First-principles data

- scandium titanium arsenide (Sc4TiAs5), (100) slab, thickness ≈ 8 Å, indexed as {310} in the underlying cubic cell: MS0 mean density of states in a window of roughly ±0.2 eV centred on EF 0.385 states/eV per atom
- intermetallic HfZrZn4(100) surface (Immm), d_slab = 4.3 Å: PBEsol mean density of states in a window of roughly ±0.2 eV centred on EF 1.195 states/eV per atom
- intermetallic PdAuIn2(10-10) surface (P-3m1), d_slab = 3.6 Å: PBEsol (remark: doubtful) mean density of states in a window of roughly ±0.2 eV centred on EF 0.481 states/eV per atom
- Ge2C (I-4m2): optPBE-vdW mean density of states in a window of roughly ±0.2 eV centred on EF 0.043 states/eV per atom